Computed values

The point defect K_{Zr} in 1T-ZrTe2 (P-3m1) (1/9 substitution) was studied in r2SCAN+rVV10, where its DOS within ~0.4 eV of EF equals 0.347 states/eV per atom.